DFT results

crystal, symmetry, system, method, result, experimental value
PbSb2Te4, "R-3m, No. 166", -, rVV10, computed smallest direct gap 0.178 eV, -
AlScN2, "P3m1, No. 156", -, DFT-LDA, computed smallest direct gap 3.055 eV, -
MgLiRbSe2, "I-4m2, No. 119", -, SCAN0, computed smallest direct gap 4.793 eV, -
Ba2C2Te, "C2/m, No. 12", -, HSE06 hybrid DFT, computed smallest direct gap 2.756 eV; hole mass (harmonic mean over directions) 0.706 m_e; shear modulus (Hill average) 10.45 GPa; Young's modulus (Hill average) 28.41 GPa; Poisson's ratio (Hill average) 0.360; longitudinal speed of sound in a polycrystal 3.245 km/s, -
tetragonal VLaO4, -, +1% [001] uniaxial strain, GGA-PBEsol, computed smallest direct gap 3.007 eV, -
AlYO3, "Pnma, No. 62", under biaxial strain of -2.4% in the (001) plane, HSE06 hybrid DFT, computed smallest direct gap 7.068 eV, -
MgSiO3 post-perovskite, -, +1.12% [010]/[100] shear strain, HSE06 hybrid DFT, computed smallest direct gap 7.098 eV; energy relative to the unstrained cell 0.229 meV/atom; shear stress 0.811 GPa, "unstrained MgSiO3 (enstatite, Pbca): band gap 8.8 eV (300 K, normal-incidence specular reflectance)"
YKTe2, "P-3m1, No. 164", -, sX-LDA, computed smallest direct gap 2.217 eV, -
ZnO, "I4/m, No. 87", -, HSE06 hybrid DFT, computed smallest direct gap 2.804 eV, "ZnO (hexagonal, P63mc): band gap 3.3 eV"
Sb2O3, "P2_1/c, No. 14", under biaxial strain of -1.2% in the (010) plane, GW (G0W0 from HSE06), computed smallest direct gap 3.970 eV, "unstrained Sb2O3 (orthorhombic, Pccn): optical gap 3.3 eV"
BiLi2NaI6, "R3, No. 146", -, DD-RSH-CAM, computed smallest direct gap 4.193 eV, -
InGa3AlN5, R3m, -, AK13, computed smallest direct gap 1.468 eV, -